Simulation summary

We ran GGA-PBE on a phosphorus dopant on a nitrogen site (P_N) in N2 Ti1 Zr1 (#166) (1 in 14) and found that its substitution energy is 3.06 eV.
When the (010) Ag1 Cu1 O2 surface (#12) (4.2 Å film) is calculated with GGA-PBE, the average distance from each atom to its closest neighbor is 1.924 Å, the film thickness measured between the outermost atomic centers is 2.660 Å and the shortest interatomic contact is 1.865 Å.
When the (0001) C1 N1 Zr3 surface (#148) (10.5 Å film) is calculated with GGA-PBEsol, the γ_surf is 2.97 J m⁻².
When a (11-20) surface slab of LiGaSe₂ (LGSe) (about 8 Å thick (on the ordered crystal's own axes)) is calculated with r2SCAN+D4, the E_vac − E_VBM is 6.04 eV.
When Hf1 O10 W2 Zr1 (#1) is calculated with LDA, the calculated E_gap is 2.08 eV.
We ran PET-OMat-S (machine-learned potential) on As1 S1 Se2 Tl3 (#8) and found that its average volume per atom is 30.9 Å^3/atom.
We ran HSE on an antimony dopant on a silicon site (Sb_Si) (site 1 of 2) in Ge1 O8 Si3 (#65) (1 in 6) and found that its calculated max. energy gap near E_F is 3.348 eV and its calculated gap between the highest occupied and lowest unoccupied levels is 0.000 eV.
We ran GGA-PBEsol on the (110) Pb2 S1 Se1 surface (#10) (11.0 Å film) and found that its CBM depth below vacuum is 4.15 eV.
We ran r²SCAN on Au1 Co2 Sn1 (#187) and found that its DOS near E_F (about ±0.4 eV) is 0.627 states/eV per atom, its spin polarisation near the Fermi level is -43.93 % and its largest local magnetic moment (spin contribution) is 1.581 Bohr magnetons.
We ran GGA-PBEsol on Al1 Rh1 Ru1 Ti1 (#99) and found that its average volume per atom is 13.7 Å^3/atom.
We ran r²SCAN on the (100) Sc1 Si4 Sr1 surface (#119) (6.3 Å film) (remark: doubtful) and found that its DOS near E_F (about ±0.2 eV) is 0.427 states/eV per atom.
When a nickel dopant on an iridium site (Ni_Ir) in Co2 Ir1 (#164) (under -0.8% of biaxial strain in the (0001) plane, 25% Ni) is calculated with r²SCAN, the DOS near E_F (about ±0.4 eV) is 0.927 states/eV per atom, the spin polarisation near the Fermi level is -41.58 %, the total spin magnetic moment of the cell is 16.18 Bohr magnetons and the largest local magnetic moment (spin contribution) is 1.942 Bohr magnetons.